Calculated properties

tetragonal Cs2BrCl (space group P4/mmm) was studied in GGA-PBE, where its formation energy referenced to the Pm-3m phases of CsBr and CsCl equals 6.713 meV/atom.